DFT results

interstitial-type O defect near the boundary of non-crystalline HfO$_2$ on non-crystalline InGaZn$_4$O$_7$, 2.8 Å into the amorphous InGaZn4O7 from interface 1, bonded to 1 In + 1 O + 1 Zn at charge +1, bonded to 1 Ga + 3 Zn at charge -2 | TASK (remark: one site in one model; the glass itself may hold the carrier; the same calculation in HSE06 missed its lab check) | (+1/0) charge transition level above the a-InGaZn$_4$O$_7$ VBM: 0.01 eV
oxygen vacancy in TiN(111)/a-HfO$_2$/TiN(111) stack with oxygen content raised by 5.2 atoms per nm², d = 1.6 Å from the electrode's outermost plane, interface 2, 3 Hf + 3 Ti coordination, 8.6×10¹³ cm^-2 | DFT-HSE06 (remark: one site in one model; run without spin) | electrons donated by the defect to the electrode (Bader): 0.60
non-crystalline In–Ga–Zn oxide with [In]:[Ga]:[Zn] = 5:1:6, Ga atom (neighbours O at 1.80, 1.82 and 1.86 Å; nearest metal Zn at 3.03 Å; 1.72 Å from the defect) with the most spin in its sphere at an O vacancy (charge +1; the missing O was bonded to 1 In, 1 Ga and 2 Zn; nearest metals Ga at 1.7 Å, Zn at 1.8 Å, Zn at 2.0 Å, In at 2.6 Å and Zn at 3.3 Å) | LAK on r²SCAN geometries (remark: not checked against measurements; a learned potential made the glass; the isotropic part lacks core polarization; this form is never the stable one in HSE06) | isotropic component of the ⁶⁹Ga hyperfine coupling tensor: 578 MHz | smallest-magnitude principal component of the ⁶⁹Ga HFC tensor: 527 MHz | principal value of A(⁶⁹Ga) with the second-largest magnitude: 529 MHz | largest-magnitude ⁶⁹Ga A-tensor principal component: 680 MHz
splitting of the SiF-Si bond by HF$_2$⁻ beneath the dimer of a water-solvated nine-atom Si(100) cage with dangling bonds saturated by hydrogen, 3 additional explicit water molecules, 1 M etchant, associative mechanism | ωB97M-V/SMD//B3LYP-D4 (remark: this method missed its lab check; no saddle was found, so a constrained structure stands in for it) | free energy of the third transition state (Si–F bond forming, hydrogen transfer) with respect to the isolated reactants at 25 °C: 65.3 kJ/mol
amorphous SiO$_2$ surface with an OH density of 4.1 nm⁻², reaction Ru(tmm)(CO)3 → Ru(tmm)(CO)2* + CO (Ru(tmm)(CO)3 = tricarbonyl(trimethylenemethane)ruthenium) at a full inhibitor layer of acetic acid (bound by AcOH + OH* → C2H3O2* + H2O; 3.4 per nm²), less one molecule per cell,, 1.45 nm² supercell, gas pressure 10 Pa | transition-state theory on rev-vdW-DF2//r²SCAN+rVV10 (remark: not checked against measurements; one patch of a glass that a learned potential made; the slab has a lower form; with estimated vibrations) | log10(net TOF / s⁻¹) at 150 °C, without competing reactions: -17.5 | log10(net TOF / s⁻¹) at 250 °C, without competing reactions: -14.5 | log10(net TOF / s⁻¹) at 350 °C, without competing reactions: -12.4
gaseous TaCl3Br, name: bromotrichlorotantalum | ωB97M-V without VV10//ωB97X-D3(BJ) (remark: not checked against measurements) | electronic contribution to the mean static polarizability: 15.9 Å³
Ti(N(CH3)2)2(HCl)(NH2)Cl adsorbed on N/Ti-terminated TiN(100) | r²SCAN+rVV10//rev-vdW-DF2 (remark: the same calculation in rev-vdW-DF2 missed its lab check) | formation energy (reference states: Ti(s), CH$_4$(g), NH$_3$(g), HCl(g), H$_2$(g)): -3.12 eV
bare Ir(111) surface, Hf atom (in C6H18HfN3; bonded to 3 N, and to 3 Ir of the surface) of the adsorbed product of the step Hf(NMe2)4 → Hf(NMe2)3* + NMe2*, areal coverage of 0.98 per square nanometer | RPBE ΔSCF on r²SCAN+rVV10 geometries (remark: its lab check passed, but had no case like this; its calibration, in a metal, may not carry over; the product may have lower forms; less sure for a transition metal in a compound) | Hf 4f7/2 XPS peak position on a Fermi-referenced binding-energy scale calibrated with one measured line: 14.93 eV
amorphous In-Ga-Zn oxide (In:Ga:Zn = 4:2:3), O atom (bonded to 2 In and 2 Zn; 2.80 Å from the defect) at an O vacancy (charge 0; the missing O was bonded to 1 In, 1 Ga and 1 Zn; nearest metals In at 1.4 Å, Zn at 1.9 Å, Zn at 2.7 Å, Ga at 3.1 Å and In at 3.4 Å) | DFT-r2SCAN (remark: not checked against measurements; a learned potential made the glass; with the core hole its sign may differ) | O 1s binding energy shift in the initial-state approximation, relative to the O mean in the pristine film: 0.03 eV | initial-state O 1s core-level binding energy shift relative to the same atom in the defect-free structure: -0.12 eV
elementary step Ta(C$_2$H$_5$)F$_4$* + * → TaF$_4$* + C$_2$H$_5$* on Al-terminated Al$_3$Ta(110) | rev-vdW-DF2 (remark: this method missed its lab check; the saddle has no imaginary mode on a rigid slab; the saddle is mainly another motion than the bond's breaking) | reaction barrier measured from the adsorbed reactant: 0.40 eV
monoclinic (P21/c) Hf0.5Zr0.5O2 with Dy on 12.5% of the cation sites and compensating vacancies on 3.12% of the O sites, stress-free, one quasi-random Hf14Zr14Dy4O62 cell | DFT (LDA) | ⟨ε^S⟩, static relative permittivity: 18.1 | smallest principal value of ε$_r$^S (static): 15.6 | ε$_2$^S (static, ε$_1$^S ≤ ε$_2$^S ≤ ε$_3$^S, principal values): 18.5 | highest principal component of the static clamped-strain permittivity: 20.3
individual Bi atom on the (110) surface of W, adsorbed without reacting with the surface | r²SCAN+rVV10 (remark: this method missed its lab check) | energy released on adsorbing a free atom from vacuum (positive if exothermic): 4.44 eV